First-principles data

CsBiCr2O8 (P-3) was studied in r2SCAN, where its distance to the next valence band equals 0.63 eV.
Within r²SCAN+rVV10, KLi₂O₃H₃ (P2₁/m) is found to have a distance to the next valence band of 0.00 eV.